Task: estimate the DFT-PBEsol result for IrSi [F-43m] (at 12 GPa).
Answer: calculated Eg 0.00 eV

Q: What does PET-OMat-S (machine-learned potential) give for ordered Si2.5Ge0.5C2 [R3m]?
A: The lowest optical-branch frequency at the BZ center (negative for an imaginary mode) is 41.41 1/cm.

Q: What does PET-OMat-S (machine-learned potential) give for Ga2S3 [R-3c]?
A: The lowest optical-branch frequency at the BZ center (negative for an imaginary mode) is 61.35 1/cm.

Task: estimate the PET-OMat-S (machine-learned potential) result for intermetallic TiCo [Pm-3m] (-4.5% biaxial strain in the (001) plane, other dimensions held) (remark: not the ground state).
Answer: lowest optical-branch frequency at the BZ center (negative for an imaginary mode) 259.4 1/cm